Crystal & Space group & System & Method & Result \\
\hline
MoS2Se2Ti & P3m1, trigonal & +1.5% equibiaxial strain in (0001) & rVV10 & energy relative to the unstrained cell 5.486 meV/atom; mean in-plane stress, positive in tension 2.752 GPa \\
Se2Sn & - & two-dimensional (2D) nanosheet, under an in-plane biaxial strain of +2.4% & SevenNet-0+D3(BJ) (machine-learned potential) & energy relative to the unstrained cell 8.405 meV/atom; mean in-plane stress, positive in tension 1.261 N/m \\